Computed values

Crystal  Symmetry  System  Method  Result
AuFe2Rh  P4/mmm  Mössbauer hyperfine parameters of 197Au  DFT (r2SCAN)  ΔEQ(Au) 1.21 mm/s; EFG Vzz (Au) 11.4 ×10²¹ V/m²; EFG asymmetry (Au) 0.00
IrNi2Ru  Cm  Mössbauer hyperfine parameters of 193Ir  DFT (r2SCAN)  ΔEQ(Ir) -1.36 mm/s; EFG Vzz (Ir) -8.56 ×10²¹ V/m²; EFG asymmetry (Ir) 0.42
AuCo2Zr2  P4/mbm  Mössbauer hyperfine parameters of 197Au  DFT (r2SCAN)  ΔEQ(Au) 3.25 mm/s; EFG Vzz (Au) 30.7 ×10²¹ V/m²; EFG asymmetry (Au) 0.00
Rb2BiAuCl6  P1  197Au Mössbauer spectrum  r²SCAN+rVV10  ΔEQ(Au) -3.98 mm/s; EFG Vzz (Au) -37.4 ×10²¹ V/m²; EFG asymmetry (Au) 0.15
Au3Sb4Sc3  I-43d  Mössbauer hyperfine parameters of 197Au  DFT (r2SCAN)  ΔEQ(Au) 0.22 mm/s; EFG Vzz (Au) 2.08 ×10²¹ V/m²; EFG asymmetry (Au) 0.00
AuC2SV4  P-6m2  Mössbauer hyperfine parameters of 197Au  DFT (r2SCAN)  ΔEQ(Au) -1.97 mm/s; EFG Vzz (Au) -18.6 ×10²¹ V/m²; EFG asymmetry (Au) 0.00
Au2CuZn4  R-3m  Mössbauer hyperfine parameters of 197Au  DFT (r2SCAN)  ΔEQ(Au) 0.11 mm/s; EFG Vzz (Au) 1.02 ×10²¹ V/m²; EFG asymmetry (Au) 0.00
AuIn5La6  Immm  Mössbauer hyperfine parameters of 197Au  DFT (r2SCAN)  ΔEQ(Au) 0.27 mm/s; EFG Vzz (Au) 2.52 ×10²¹ V/m²; EFG asymmetry (Au) 0.27
Ir2Y3Zn  P4/mmm  Mössbauer hyperfine parameters of 193Ir  DFT (r2SCAN)  ΔEQ(Ir) -0.71 mm/s; EFG Vzz (Ir) -4.63 ×10²¹ V/m²; EFG asymmetry (Ir) 0.00
CuIrMnS4  Imma  Mössbauer hyperfine parameters of 193Ir  DFT (r2SCAN)  ΔEQ(Ir) -1.25 mm/s; EFG Vzz (Ir) -8.07 ×10²¹ V/m²; EFG asymmetry (Ir) 0.10
SrIrGe  P213  193Ir Mössbauer spectrum  DFT (r2SCAN)  ΔEQ(Ir) 3.15 mm/s; EFG Vzz (Ir) 20.5 ×10²¹ V/m²; EFG asymmetry (Ir) 0.00
Sc3Au2Ga3  P-62m  197Au Mössbauer spectrum  DFT (r2SCAN)  ΔEQ(Au) 1.10 mm/s; EFG Vzz (Au) 10.3 ×10²¹ V/m²; EFG asymmetry (Au) 0.00
GdAuPb  F-43m  197Au Mössbauer spectrum  DFT (r2SCAN)  ΔEQ(Au) -0.02 mm/s; EFG Vzz (Au) -0.17 ×10²¹ V/m²; EFG asymmetry (Au) 0.00
As2AuPu  P4/nmm  Mössbauer hyperfine parameters of 197Au  DFT (r2SCAN)  ΔEQ(Au) 0.20 mm/s; EFG Vzz (Au) 1.89 ×10²¹ V/m²; EFG asymmetry (Au) 0.00
AuZr4N3  P63/mmc  197Au Mössbauer spectrum  DFT (r2SCAN)  ΔEQ(Au) -4.92 mm/s; EFG Vzz (Au) -46.4 ×10²¹ V/m²; EFG asymmetry (Au) 0.00
Ag2AuBa6Pd  P21/c  Mössbauer hyperfine parameters of 197Au  DFT (r2SCAN)  ΔEQ(Au) 0.76 mm/s; EFG Vzz (Au) 6.95 ×10²¹ V/m²; EFG asymmetry (Au) 0.41
Ir2Ti3Zn  P4/mmm  Mössbauer hyperfine parameters of 193Ir  DFT (r2SCAN)  ΔEQ(Ir) -1.99 mm/s; EFG Vzz (Ir) -12.9 ×10²¹ V/m²; EFG asymmetry (Ir) 0.00
Au2BaPd3  P6/mmm  Mössbauer hyperfine parameters of 197Au  DFT (r2SCAN)  ΔEQ(Au) -3.02 mm/s; EFG Vzz (Au) -28.4 ×10²¹ V/m²; EFG asymmetry (Au) 0.00
AgAuZn14  Amm2  Mössbauer hyperfine parameters of 197Au  DFT (r2SCAN)  ΔEQ(Au) -0.41 mm/s; EFG Vzz (Au) -3.55 ×10²¹ V/m²; EFG asymmetry (Au) 0.75
Ge2IrTb  Immm  Mössbauer hyperfine parameters of 193Ir  DFT (r2SCAN)  ΔEQ(Ir) -2.61 mm/s; EFG Vzz (Ir) -15.5 ×10²¹ V/m²; EFG asymmetry (Ir) 0.76
Au2GeBr6  C2/c  197Au Mössbauer spectrum  r²SCAN+rVV10  ΔEQ(Au) -2.82 mm/s; EFG Vzz (Au) -26.5 ×10²¹ V/m²; EFG asymmetry (Au) 0.12
Cu5Au2  C2/m  197Au Mössbauer spectrum  DFT (r2SCAN)  ΔEQ(Au) 0.35 mm/s; EFG Vzz (Au) 3.28 ×10²¹ V/m²; EFG asymmetry (Au) 0.10
Au2GdZn3  P6/mmm  Mössbauer hyperfine parameters of 197Au  DFT (r2SCAN)  ΔEQ(Au) -1.29 mm/s; EFG Vzz (Au) -12.2 ×10²¹ V/m²; EFG asymmetry (Au) 0.00
AuPd5Ti6  Immm  Mössbauer hyperfine parameters of 197Au  DFT (r2SCAN)  ΔEQ(Au) -1.21 mm/s; EFG Vzz (Au) -11.4 ×10²¹ V/m²; EFG asymmetry (Au) 0.01